We ran PBEsol+U on Sb_S in Li2CuAsS4 [I-42m] (1 in 20) and found that its total spin moment per cell is 0.997 μ_B and its maximum site-projected spin moment is 0.285 μ_B.

We ran HSE06 on HgZn2S3 [P3m1] and found that its calculated bandgap is 1.71 eV.